First-principles data

GaInO₄Zn [P2/m, #10], Oᵢ, Ga and Zn ordered in rows, charge -1, spin 1/2, about Cs symmetry, nucleus: O with 1 Ga at 1.82 Å, 1 O at 2.08 Å, 2 Zn at 2.15 to 2.17 Å and 1 In at 2.31 Å, 2.08 Å from the atom with the most spin by HSE06 (remark: this charge is never the stable one; the state is in doubt) => principal ¹⁷O hyperfine value (smallest in size) -19.6 MHz, principal ¹⁷O hyperfine value (middle in size) -19.7 MHz, principal ¹⁷O hyperfine value (largest in size) -246 MHz, core-polarization part of the isotropic ¹⁷O hyperfine coupling 65.1 MHz
atomic O adsorbate on the RhAl (110) facet terminated by both Al and Rh, O coverage 10.6 atoms/nm² (8 per cell), most weakly bound adatom at its most stable site, the rest staying adsorbed by rev-vdW-DF2 (remark: the layer reconstructs the surface, and other reconstructions may be lower) => largest displacement of a host atom (in the cell, from all its O atoms together) 1.41 Å, strain energy of the host lattice (in the cell, from all its O atoms together) 9.08 eV
CHOH adsorbed on the Si-terminated TaSi₂(101̄2) surface by r2SCAN+rVV10//rev-vdW-DF2 (remark: the same calculation in rev-vdW-DF2 missed its lab check; the surface itself rearranges) => formation energy (against CH4(g), H2O(g) and H2(g)) 1.50 eV
Si-terminated hexagonal MoSi₂(101̄1) with an adsorbed layer of CH₃, surface cell area 1.07 nm² by r2SCAN+rVV10//rev-vdW-DF2 (remark: not checked against measurements; the surface itself rearranges; at best metastable in rev-vdW-DF2) => mean adsorption energy per adsorbate (negative if bound) (12.2 per nm²) -1.70 eV
the gas-phase reaction B(SiH3)Cl2 → B(SiH3)Cl + Cl by a collision-limit estimate on PBE0-D3(BJ) (remark: not checked against measurements) => log10 of an upper bound on the high-pressure rate constant in s⁻¹ (200 °C) -37.2, log10 of an upper bound on the high-pressure rate constant in s⁻¹ (300 °C) -27.8, log10 of an upper bound on the high-pressure rate constant in s⁻¹ (400 °C) -21.2
a-InGaZnO (In:Ga:Zn = 1:1:2), Zn atom (neighbours O at 1.93, 1.96, 2.00 and 2.02 Å; nearest metal Zn at 2.92 Å; 3.73 Å from the defect) at interstitial H (charge +1; as a hydroxyl; nearest metals Zn at 2.2 Å, Zn at 2.4 Å, Zn at 2.5 Å, Ga at 2.5 Å and In at 2.7 Å) by HSE06 ΔSCF on r2SCAN geometries (remark: not checked against measurements; a learned potential made the glass; without the cell's charged background, about 0.2 eV higher per unit of positive charge) => core-level Zn 2p binding-energy shift (relative to its element's mean in the defect-free film) 0.56 eV
Si, (Ge_Si + Zn_Si) complex, charge -1, spin 1/2, about Cs symmetry, nucleus: Si with 4 Si at 2.35 to 2.36 Å, 5.95 Å from the atom with the most spin, mean of 2 alike by DD-PBE0 on HSE06 geometries (remark: sensitive to the k-mesh; the isotropic part lacks core polarization) => isotropic ²⁹Si hyperfine coupling a -11.3 MHz, axial ²⁹Si hyperfine coupling b (A∥ = a + 2b) -4.00 MHz
added hydrogen atom in amorphous MoN, average over simulation cells by r2SCAN on a learned potential's geometries (remark: an unconverged hop may be higher; a learned potential made the glass) => mean hop length along the easiest endless path 1.7 Å
one H atom captured in an O vacancy in a-InGaZnO_x (In:Ga:Zn = 4:1:1), charge 0, H coordinated by 2 In (1.80 Å, 2.35 Å), nearest-neighbour O of H at 2.66 Å by r2SCAN (remark: a learned potential made the glass) => Bader charge of H -0.43 e
α-quartz O₂Si [P3₂21, #154], (C_O + Mg_Si) complex, charge -1, spin 1/2, about C1 symmetry, nucleus: Mg with 3 O at 1.85 to 2.41 Å and 1 C at 2.06 Å, part of the defect, 2.06 Å from the atom with the most spin by r2SCAN on HSE06 geometries => quadrupole coupling eQVzz/h of ²⁵Mg 24.8 MHz, net spin on the atom (in its Voronoi cell) 0.001 electrons
vanadium on Hf's site beside a vacancy of S in free-standing monolayer 1T-HfS2 by HSE06 (remark: a hybrid suits the metal reservoir poorly; a lower bound, as the guest's own compounds aren't counted; not checked against measurements) => formation energy when neutral (Hf-rich, with V from bcc V) 1.36 eV, formation energy when neutral (S-rich, with V from bcc V) -1.30 eV
gaseous BCl(OEt)⁻, singlet, in loosely held pieces, anion of: chloro(ethoxo)boron by ωB97X-D3(BJ) => B-Cl distance 5.913 Å, B-O distance 1.262 Å
amorphous HfO₂ with 6.7 OH per 100 Å² of surface, reaction [C4H10O3P]H* + Hf(NMe2)4 → [C4H10O3P]Hf(NMe2)3* + HNMe2 (Hf(NMe2)4 = tetrakis(dimethylamido)hafnium) at a full inhibitor layer of butylphosphonic acid (bound by BuPO3H2 + OH* → PC4H10O3* + H2O; 3.3 per nm²), 1.19 nm² supercell by r2SCAN+rVV10 (remark: not checked against measurements; from a constrained structure, not a true saddle; one patch of a glass that a learned potential made; the top may be a constrained point on the way into the layer) => transition-state energy (relative to the separated reactants) -0.52 eV
beta-Ga2O3 [C2/m], Ni migration by the interstitial mechanism, path: the lowest for long-range travel along one line, charge +2 by HSE06 (remark: a rival form or path lies close; the supercell may bias an open shell's anisotropy; not checked against measurements) => slope of the migration barrier with tensile biaxial strain in the (001) plane -78 meV/%, slope of the migration barrier with tensile strain under uniaxial stress along [100] -42 meV/%
4H-CSi, As_C, 4H polytype, C(h) site, q = +1, no phonon-carrier scattering, defect concentration 1×10²⁰ cm⁻³ by PBEsol (partly with r2SCAN force constants) + T-matrix and Boltzmann transport (remark: the same calculation in r2SCAN missed its lab check on dopants that give free carriers; the defect's scattering is probably a little low) => mean phonon-defect scattering rate (2 THz) 0.62 ns⁻¹, mean phonon-defect scattering rate (3 THz) 5.0 ns⁻¹, mean phonon-defect scattering rate (4 THz) 44 ns⁻¹, mean phonon-defect scattering rate (6 THz) 170 ns⁻¹, mean phonon-defect scattering rate (8 THz) 95 ns⁻¹, mean phonon-defect scattering rate (12 THz) 84 ns⁻¹
bare Cu(111), reaction RuO4 → RuO3* + O* at a full inhibitor layer of pyrrole (bound by pyrrole → C4H4N* + ½ H2; 4.0 per nm²), less one molecule per cell,, 1.48 nm² cell, gas at 10 Pa by transition-state theory on optB88-vdW//r2SCAN+rVV10 (remark: not checked against measurements; a structure isn't fully relaxed; with estimated vibrations) => log10 of the reverse rate constant in s⁻¹ (250 °C) 8.9